We ran LAK on r2SCAN geometries on a Ga atom (bonded to 4 O; 2.70 Å from the defect) at interstitial H (charge -1; as H on metal; nearest metals Zn at 1.6 Å, Zn at 2.6 Å, Ga at 2.7 Å, Zn at 3.1 Å and In at 3.1 Å) in amorphous InGaZnO4 of low density (5.24 g/cm³) (remark: such values missed their lab check; a learned potential made the glass; usually not the lowest form at this charge) and found that its ⁷¹Ga quadrupole coupling constant (C_Q) is 18.2 MHz.